{"formula": "orthorhombic BiPd2", "sg": "Cmcm", "xc": "r2SCAN", "unscreened plasma energy of the conduction electrons [eV]": 5.03, "minimum unscreened plasma energy over polarizations [eV]": 4.23, "first (lowest) plasmon energy [eV]": 13.01, "plasmonic FOM (−Re ε/Im ε) at 633 nm": 0.16, "solar absorptance at zero transmittance [%]": 36, "light transmittance τv of a 10 nm layer [%]": 19}
{"formula": "monoclinic Sn8GaAu2", "sg": "C2/m", "xc": "r2SCAN", "unscreened plasma energy of the conduction electrons [eV]": 5.51, "minimum unscreened plasma energy over polarizations [eV]": 4.82, "first (lowest) plasmon energy [eV]": 13.03, "plasmonic FOM (−Re ε/Im ε) at 633 nm": 1.4, "solar absorptance at zero transmittance [%]": 20, "light transmittance τv of a 10 nm layer [%]": 18}
{"formula": "tetragonal ZrMgLa2O", "sg": "P4/mmm", "xc": "r2SCAN", "unscreened plasma energy of the conduction electrons [eV]": 2.80, "first (lowest) plasmon energy [eV]": 9.11, "solar absorptance at zero transmittance [%]": 42, "light transmittance τv of a 10 nm layer [%]": 21, "hyperbolic bandwidth [eV]": 0.00, "average interband ε₂ between 800 and 2500 nm": 31}
{"formula": "hexagonal Pd6Ge2P", "sg": "P-62m", "xc": "r2SCAN", "unscreened plasma energy of the conduction electrons [eV]": 4.32, "minimum unscreened plasma energy over polarizations [eV]": 4.04, "first (lowest) plasmon energy [eV]": 16.46, "solar absorptance at zero transmittance [%]": 43, "light transmittance τv of a 10 nm layer [%]": 19, "hyperbolic bandwidth [eV]": 0.00}
{"formula": "Sr2ZnAl4Si3", "sg": "P-4m2", "xc": "r2SCAN", "unscreened plasma energy of the conduction electrons [eV]": 5.09, "minimum unscreened plasma energy over polarizations [eV]": 1.59, "first (lowest) plasmon energy [eV]": 13.57, "solar absorptance at zero transmittance [%]": 40, "light transmittance τv of a 10 nm layer [%]": 19, "hyperbolic bandwidth [eV]": 0.29}
{"formula": "tetragonal AgRhY2C", "sg": "P4/mmm", "xc": "r2SCAN", "unscreened plasma energy of the conduction electrons [eV]": 3.94, "minimum unscreened plasma energy over polarizations [eV]": 3.77, "first (lowest) plasmon energy [eV]": 7.69, "solar absorptance at zero transmittance [%]": 48, "light transmittance τv of a 10 nm layer [%]": 31, "hyperbolic bandwidth [eV]": 0.00}
{"formula": "tetragonal CuCoYGe2", "sg": "I-4m2", "xc": "r2SCAN", "unscreened plasma energy of the conduction electrons [eV]": 4.45, "minimum unscreened plasma energy over polarizations [eV]": 4.25, "first (lowest) plasmon energy [eV]": 16.22, "plasmonic FOM (−Re ε/Im ε) at 633 nm": 0.05, "solar absorptance at zero transmittance [%]": 47, "light transmittance τv of a 10 nm layer [%]": 31}
{"formula": "monoclinic Pt3Rh3W2", "sg": "Pm", "xc": "r2SCAN", "unscreened plasma energy of the conduction electrons [eV]": 3.23, "minimum unscreened plasma energy over polarizations [eV]": 3.00, "solar absorptance at zero transmittance [%]": 38, "light transmittance τv of a 10 nm layer [%]": 10, "hyperbolic bandwidth [eV]": 0.00, "average interband ε₂ between 800 and 2500 nm": 48}